Simulation summary

[LAK on r2SCAN geometries] underdense amorphous InGaZnO4 of density 4.75 g/cm³, O atom (bonded to 3 In and 1 Ga; 2.63 Å from the defect) at an O vacancy holding one H (charge -1; as H on metal; the missing O was bonded to 3 In; nearest metals In at 2.0 Å, In at 2.2 Å, In at 2.3 Å, Ga at 3.2 Å and Zn at 3.6 Å) (remark: such values missed their lab check; a learned potential made the glass; it may ionize in a larger cell; metals trap two of the electrons, and in HSE06 such forms are almost never as stable as charge +1): ¹⁷O quadrupolar coupling constant C_Q = 0.90 MHz
[r2SCAN+rVV10] SiO2 (amorphous), reaction Si-O + CH3OH → Si-OCH3 + H-O of one molecule with one Si-O bond, single representative site in the absence of the molecule, bond length 1.62 Å, bond angle 142° at O, nearest neighbors 4 O for the attacked Si and 2 Si for the leaving O (remark: a learned potential made the glass): Bader atomic charge Q of the attacked silicon centre = 3.25 e, Bader effective charge of the departing O atom = -1.64 e
[DFT-r2SCAN] B impurity at the bcc Mo Σ7 (321)[-111] symmetric tilt GB, one impurity atom per 0.93 nm² (remark: not checked against measurements): FS segregation energy with the solute in its most stable site on either fracture surface, interstitial site in bulk Mo as zero (negative = bound) = -2.27 eV
[DFT-r2SCAN] Pbca ZrO2 doped with 3.12% Si on the cation sublattice plus 3.12% uncompensated vacancies on the O sublattice, zero external stress, random alloy modelled by one Zr31SiO62 SQS (remark: not checked against measurements): energy relative to the polar orthorhombic Pca2_1 phase = -14.4 meV per formula unit
[HSE06 on r2SCAN geometries] amorphous In-Ga-Zn oxide (In:Ga:Zn = 1:3:2), Ga atom (bonded to 5 O; 3.49 Å from the defect) at an O vacancy holding one H (charge +1; as H on metal; the missing O was bonded to 1 Ga and 3 Zn; nearest metals Ga at 1.7 Å, Zn at 2.1 Å, Zn at 2.1 Å, Zn at 2.3 Å and Ga at 3.0 Å) (remark: such values missed their lab check; a learned potential made the glass): C_Q (e²qQ/h) of ⁷¹Ga = 25.0 MHz
[r2SCAN with a full core hole] amorphous phase of In-Ga-Zn-O with 5:1:6 cation stoichiometry, O atom (neighbours Ga at 1.85 Å (which has 4 O), Zn at 1.94 Å (4 O), Zn at 1.99 Å (5 O)), no defects, quench #2, broadening = 1 eV, energy calibrated to expt. ZnO peak (remark: such values missed their lab check; a learned potential made the glass): E_onset (O K-edge, σ = 0.25 Mb) = 532.39 eV, O K-edge absorption centroid position in the 528–548 eV window = 538.29 eV, energy position of peak 1 of 2 in the O K-edge X-ray absorption near-edge structure = 534.8 eV, energy of the 2nd of 2 maxima in the oxygen K-edge X-ray absorption spectrum = 539.1 eV
[r2SCAN with HSE06 band edges] tetraboron carbide [#8], Ta_i defect (remark: a lower state may be missing; a charge may not be stable): E_ZPL (hole capture, initial charge 0) = 2.35 eV, lattice relaxation energy for hole capture by the 0 charge state = 0.19 eV, mean energy of the phonons coupled to hole capture by a centre of charge 0 = 116 meV, classical activation barrier to radiationless hole capture at a centre of charge 0 = 6.09 eV, luminescence band width at 300 K for capture of a hole by the defect with charge 0 = 0.35 eV
[one-shot HSE06 on r2SCAN+rVV10 orbitals and geometries] a free-standing (101) film of 5 cation layers cut from tetragonal (P42/nmc) HfO2, indexed on a 3.6 × 3.6 × 5.2 Å cell, with 1 × (O added as a peroxide) on each face per 45 Å² cell (remark: this method missed its lab check; the k-mesh can miss a band edge): ionisation potential from the bulk valence band maximum averaged over the two faces = 8.98 eV
[RPBE on rescaled r2SCAN geometries] tantalum metal [#229], unsupported (111) film with a thickness of 0.48 nm, made, d = 5 ML, current parallel to [10-1], T = 300 K (remark: not checked against measurements; functionals differ widely on its moments): ballistic conductance per unit width G/W = 4.62 G₀/nm, ballistic Landauer conductance per cross-sectional area G/A = 0.743 ×10¹⁵ S/m², (G_bal/A)/(G_bal/A)_bulk = 0.441, electrical conductivity normalized to the bulk value for the same constant relaxation time = 0.253
[HSE06 + Boltzmann transport with a constant mean free path] LuB2C2 [P4/mbm], r2SCAN structure (remark: the same calculation in r2SCAN missed its lab check): low-field Hall coefficient R0 for H ∥ a at T = 295 K = -3.02 ×10⁻¹⁰ m³/C, ordinary part of the weak-field Hall coefficient at 295 K for H//c (RH < 0 if electron-like) = -1.40 ×10⁻¹⁰ m³/C, ordinary RH at 295 K (low-field limit, directional average, negative if electron-like) = -2.48 ×10⁻¹⁰ m³/C
[PBEsol with spin–orbit coupling + Landauer transport] Σ15 (5-12)[11-2] symmetric tilt grain boundary in CsCl-type IrAl (remark: the same calculation in r2SCAN missed its lab check on pure metals' clean boundaries): ASR (area-specific resistance) = 6.80 fΩ m², mean electron reflection probability = 67.9 %, conductance per area from the Landauer formula = 0.09991 ×10¹⁵ S/m²
[rev-vdW-DF2] reaction AlH(CH3)2* + TaCl5* → AlH(CH3)2Cl* + TaCl4* on the Al-terminated Al3Ta(110) surface (remark: this method missed its lab check): reaction barrier referenced to the separately adsorbed reactants = 0.46 eV
[DFT-HSE06] Sc-substituted polar orthorhombic ZrO2 with Sc on 18.8% of cation sites and 4.69% of the O sites vacant to compensate it, stress-free, one Zr26Sc6O61 SQS, monodomain, 1 = long axis, 3 = polarization direction with fluorite as the nonpolar reference (remark: not checked against measurements; the polar phase is strongly distorted; a more distorted form of the stress-free polar phase is lower): 31 component of the piezoelectric strain tensor d = 15.5 pm/V, 32 component of the piezoelectric strain tensor d = -6.1 pm/V, 15 component of the piezoelectric strain tensor d = 13.8 pm/V, 24 component of the piezoelectric strain tensor d = 44.9 pm/V
[HSE06 on r2SCAN+rVV10 geometries] 2H-MoSe2:V (P63/mmc, 12.5% Mo-site substitution, [V] = 2.0×10²¹ cm⁻³), bulk layered structure, periodically repeated neutral impurities, r2SCAN+rVV10 lattice of the pure host, spin-orbit coupling not included (remark: not checked against measurements): calculated bandgap of the undoped material = 1.388 eV
[ωB97M-V/SMD//B3LYP-D4] the aqueous cleavage of the Sn-O bond of Sn(OH)3-OGa(OH)2(H2O) (a cluster model of an oxide of In, Ga, Zn or Sn, such as IGZO or ITO) by water, 3 further explicit waters, in pure water, hydrolysis (remark: this method missed its lab check; includes the metal's uptake of water; the metal may hold too few waters; forms with a further bridge, which can be much lower, were left out): G_rel of the reactant complex (RC) at 25 °C, with the infinitely separated reactants set to zero = -63.5 kJ/mol, Gibbs energy of the activated complex for tin–oxygen bond rupture minus that of the isolated reactants at 25 °C = -17.8 kJ/mol, free energy of the product complex with respect to the isolated reactants at 25 °C = -32.2 kJ/mol
[B2GP-PLYP-D3(BJ)//ωB97X-D3(BJ)] gas-phase dipolar dissociation e⁻ + MoI → Mo⁺ + I⁻ + e⁻ (remark: not checked against measurements): thermochemical reaction threshold ΔE(0 K) = 6.80 eV